{"compound": "Al₂Au", "space_group": "Fm-3m", "system": "Br bound to the Al vacancy, Br coordinated by 4 Au and 6 Al", "method": "DFT (r2SCAN)", "remark": "not checked against measurements; the lowest interstitial has a host atom off its site, which may take a high barrier to reach; in the undisturbed crystal it would dissolve less, bind to vacancies much more strongly and perhaps move faster", "binding energy Eb between the vacancy and the Br interstitial (zero-point vibrations omitted, positive if binding is favourable) [eV]": 2.54, "vacancy trapping energy of interstitial bromine with zero-point correction (positive when trapping is favorable) [eV]": 2.54}